Calculated properties

optB88-vdW//r2SCAN+rVV10 gives the reaction [CH3O3S]* + HfCl4 → Cl* + [CH3O3S]HfCl3* at a full inhibitor layer of methanesulfonic acid (bound by MeSO3H → CH3SO3* + ½ H2; 6.1 per nm²) on bare W(110) (1.48 nm² cell) (remark: not checked against measurements) a transition-state energy (relative to the separated reactants) of 1.57 eV and an activation barrier (from the adsorbed state) of 2.70 eV. rev-vdW-DF2//r2SCAN+rVV10 gives the reaction [C2H2N3]* + MoCl5 → Cl* + [C2H2N3]MoCl4 at a full inhibitor layer of 1,2,4-triazole (bound by triazole + NH2* → C2H2N3* + NH3; 3.4 per nm²) on non-crystalline Si₃N₄ with 4.3 surface NH₂ and 4.3 surface NH per square nanometer (1.16 nm² supercell) (remark: not checked against measurements; from a constrained structure, not a true saddle; its edge-sharing tetrahedra may be unusually reactive; one patch of a glass that a learned potential made; the slab has a lower form) a transition-state energy (relative to the separated reactants) of 1.00 eV and an activation barrier (from the adsorbed state) of 2.38 eV. r2SCAN+rVV10 gives the reaction [C11H19O2]* + Ru(EtCp)2 → EtCp* + [C11H19O2]Ru(EtCp) (Ru(EtCp)2 = bis(ethylcyclopentadienyl)ruthenium) at a full inhibitor layer of 2,2,6,6-tetramethyl-3,5-heptanedione (enol) (bound by Hthd + OH* → C11H19O2* + H2O; 1.4 per nm²) on a-SiO₂ (4.1 OH/nm²) (1.45 nm² supercell) (remark: not checked against measurements; a structure isn't fully relaxed; from a constrained structure, not a true saddle; one patch of a glass that a learned potential made; the reference layer relaxed to a lower form; the slab has a lower form) a transition-state energy (relative to the separated reactants) of 7.36 eV and an activation barrier (from the adsorbed state) of 8.22 eV. optB88-vdW//r2SCAN+rVV10 predicts that the reaction HfCl4 → HfCl3* + Cl* at a full inhibitor layer of 3-hexyne (bound by hexyne → C6H9* + ½ H2; 3.2 per nm²) on clean (0001) facet of Ru (1.57 nm² supercell) (remark: not checked against measurements; an unconfirmed saddle) has a transition-state energy (relative to the separated reactants) of 0.63 eV, an activation barrier (from the adsorbed state) of 1.21 eV and a shift of the transition-state energy by the inhibitor (inhibited less uninhibited surface, each at its best site) of 2.87 eV. HSE06-D3(BJ)//r2SCAN+rVV10 gives the reaction [C5H7O2]* + HfCp(NMe2)3 → NMe2* + [C5H7O2]Hf(C5H5)(NMe2)2* (HfCp(NMe2)3 = (cyclopentadienyl)tris(dimethylamido)hafnium) at a full inhibitor layer of acetylacetone (enol) (bound by Hacac + OH* → C5H7O2* + H2O; 3.3 per nm²), less one molecule per cell, on amorphous HfO2 with 6.7 OH per nm² (1.19 nm² cell) (remark: not checked against measurements; a higher saddle may lie on the way; from a constrained structure, not a true saddle; one patch of a glass that a learned potential made) a transition-state energy (relative to the separated reactants) of 1.94 eV and an activation barrier (from the adsorbed state) of 2.74 eV. r2SCAN on r2SCAN+rVV10 geometries gives the reaction Si-Si + H2O → Si-OH + H-Si of one molecule with one Si-Si bond in hydrogenated amorphous silicon carbide (SiC:H) with 42% H (modelled as Si40C44H60) (mean over 3 typical bonds) (remark: barely checked against measurements; the glass is a bond-switching model; probably about 0.2 eV too low, to judge by coupled cluster on molecules; many such bonds gave no path) a transition-state energy (relative to the free gas and the empty glass) of 2.75 eV and an activation barrier (from the molecule's lowest state beside the bond) of 2.82 eV. optB88-vdW//r2SCAN+rVV10 gives the reaction MoCl5 → MoCl4* + Cl* at a full inhibitor layer of 3-hexyne (bound by hexyne → C6H9* + ½ H2; 2.7 per nm²), less one molecule per cell, on clean (111) facet of Cu (1.48 nm² supercell) (remark: not checked against measurements; an unconfirmed saddle; the inhibitors move aside, over an unknown barrier) a transition-state energy (relative to the separated reactants) of -2.57 eV, an activation barrier (from the adsorbed state) of 0.17 eV and a shift of the transition-state energy by the inhibitor (inhibited less uninhibited surface, each at its best site) of -0.13 eV. r2SCAN on r2SCAN+rVV10 geometries gives the reaction Si-O + H2O → Si-OH + H-O of one molecule with one Si-O bond in amorphous Si₄₀O₇₀ cell representing SiOₓ at x = 1.75 (at one 1.64 Å bond picked for a low transition state and for a low product, with the attacked Si bonded to 3 O and 1 Si, and the leaving O to 2 Si at an angle of 139° to the bond) (remark: barely checked against measurements; the glass is a bond-switching model; probably about 0.2 eV too low, to judge by coupled cluster on molecules) a transition-state energy (relative to the free gas and the empty glass) of 0.60 eV and an activation barrier (from the molecule's lowest state beside the bond) of 0.85 eV. ωB97M-V//r2SCAN+rVV10 predicts that the reaction O-H* + AlMe3 → O-AlMe2* + CH4 (AlMe3 = trimethylaluminium) at a full inhibitor layer of (dimethylamino)trimethylsilane (bound by SiMe3(NMe2) + H* → SiC3H9* + C2H7N; 2.7 per nm²), less one molecule per cell, on a-Al₂O₃ (7.2 OH/nm²) (1.11 nm² supercell) (remark: not checked against measurements; one patch of a glass that a learned potential made; the slab has a lower form) has a transition-state energy (relative to the separated reactants) of -1.52 eV, an activation barrier (from the adsorbed state) of 0.30 eV, a shift of the transition-state energy by the inhibitor (inhibited less uninhibited surface, each at its best site) of -0.19 eV, a reaction energy (from the separated reactants to the adsorbed products) of -3.71 eV and a reaction energy (from the separated reactants to the separated products) of -3.44 eV. rev-vdW-DF2//r2SCAN+rVV10 predicts that the reaction [C5H7O2]* + HfCl4 → Cl* + [C5H7O2]HfCl3* at a full inhibitor layer of acetylacetone (enol) (bound by Hacac → C5H7O2* + ½ H2; 3.4 per nm²) on bare TiN(100) slab (1.78 nm² supercell) (remark: not checked against measurements; an unconfirmed saddle) has a transition-state energy (relative to the separated reactants) of 0.87 eV and an activation barrier (from the adsorbed state) of 1.20 eV.